## NaCuTiSe3 (space group P21/m, no. 11)
r2SCAN meta-GGA results
mean Bader charge (Na): 0.87 e
mean Bader charge (Cu): 0.32 e
mean Bader charge (Ti): 1.73 e
mean Bader charge (Se): -0.97 e